Calculated properties

formula, space group, system, method, remark, result, observed
cubic perovskite CaSnO3, Pm-3m, -, HSE06, -, theoretical minimum direct energy gap 4.604 eV, -
C16H10HgN4S4, C2, -, HSE06+D3, -, theoretical minimum direct energy gap 3.608 eV, -
HfZrTiSe6, P312, +1% equibiaxial strain in (0001), TASK, -, theoretical minimum direct energy gap 1.186 eV, -
Ir2As3N, P21, keeping the Ir2P3N lattice, HSE03, -, theoretical minimum direct energy gap 1.066 eV, -
CsRbMgFeH6, P3m1, -, N12-SX, -, theoretical minimum direct energy gap 3.661 eV, -
C22H12N2O2S, P-1, at 2 GPa, DSH, -, theoretical minimum direct energy gap 1.894 eV, -
BaZrPbO5, C2/c, +0.5% biaxial strain in the (100) plane, HSE06, -, theoretical minimum direct energy gap 2.730 eV; total energy per atom referenced to zero strain 0.387 meV/atom; mean biaxial stress (tension positive) 1.056 GPa, -
TiMnO3, R3c, pressure: 5 GPa, PBEsol, -, theoretical minimum direct energy gap 0.752 eV, -
C6H18Cl4P2Si, P21/c, pressure: 0.5 GPa, RS-DDH, -, theoretical minimum direct energy gap 7.127 eV, -
TiZr3S4Se4, P3m1, +0.5% uniaxial strain along [1-100], HSEsol, -, theoretical minimum direct energy gap 0.965 eV, -
BaSrZr2O6, Pmm2, on the lattice of BaSrTi2O6, r²SCAN, -, theoretical minimum direct energy gap 4.229 eV, -
Be2CuScTe4, I-42m, -, DD-r²SCANH, -, theoretical minimum direct energy gap 2.295 eV, -
La3NbO7, Pnma, -, r²SCAN+SOC, -, theoretical minimum direct energy gap 3.457 eV, -
In2GeF4, I4/mmm, -, GW (G₀W₀@PBEsol), -, theoretical minimum direct energy gap 2.881 eV; median energy of optical excitations 4.936 eV, -
KLi2IrH6, P-3m1, -, DSH, -, theoretical minimum direct energy gap 5.250 eV, -
CsYbO2, R-3m, -, DD-RSH-CAM, 4f levels left out, theoretical minimum direct energy gap 5.327 eV, -
C14H24Si2, C2/m, -, evGW0@r²SCAN, -, theoretical minimum direct energy gap 7.800 eV, -
α-Hg2MoO4, -, -, r²SCAN, -, theoretical minimum direct energy gap 2.122 eV, -
ordered GaSe0.5S0.5, R3m, "+2% biaxial strain in (0001), no Poisson relaxation", r²SCAN+D4, -, theoretical minimum direct energy gap 1.398 eV, -
C4H20B4Cl2N2O6, P-1, pressure: 2 GPa, TASK, -, theoretical minimum direct energy gap 4.924 eV, -
C6H8N2S2, P21/c, at 4.5 GPa, HSE06+D3(BJ), -, theoretical minimum direct energy gap 2.137 eV, -
NbSe2Cl2, -, "atomically thin sheet, uniaxial strain of +2% in the sheet plane, transverse to the shortest primitive vector", PBEsol, -, theoretical minimum direct energy gap 0.959 eV, -
XeC2O4F2, C2/m, -3% biaxial strain in the (100) plane, r²SCAN+D3(BJ), -, theoretical minimum direct energy gap 3.877 eV, -
ordered GaP0.5As0.5, Cm, +2% equibiaxial strain in (010), GW (G₀W₀@r²SCAN), -, theoretical minimum direct energy gap 1.778 eV, "GaP0.5As0.5 (alloy, F-43m): smallest direct gap 2.04 eV (polycrystal, 1e+17 carriers per cm³, 300 K, electroreflectance)"